{"formula": "ScPd2Cu3", "sg": "C2/c", "xc": "r²SCAN", "density of states at the Fermi level [per eV per atom]": 0.38}
{"formula": "EuOsIrSi2", "sg": "I-4m2", "xc": "r²SCAN", "density of states at the Fermi level [per eV per atom]": 0.62}
{"formula": "RhPd3Pt2", "sg": "P4/mmm", "xc": "r²SCAN", "density of states at the Fermi level [per eV per atom]": 1.40}
{"formula": "ZrAu6Ga", "sg": "C2/m", "xc": "r²SCAN", "density of states at the Fermi level [per eV per atom]": 0.23}